Computed values

optPBE-vdW gives 1T-palladium diselenide a lowest optical-branch frequency at the BZ center (negative for an imaginary mode) of 111.2 cm^-1. DFT (PBEsol) gives ZrCo₃Si₂ in P6/mmm, No. 191 a lowest optical-branch frequency at the BZ center (negative for an imaginary mode) of -40.45 cm^-1. DFT (PBEsol) predicts that FrLiMgTeSe in C222₁, No. 20 has a lowest optical-branch frequency at the BZ center (negative for an imaginary mode) of 35.45 cm^-1, a direction-averaged optical dielectric constant of 4.920 and a n_∞ (orientational average) of 2.218. hybrid DFT (HSE06) predicts that Sr₂MnO₃ in Immm, No. 71 has a lowest optical-branch frequency at the BZ center (negative for an imaginary mode) of 120.1 cm^-1.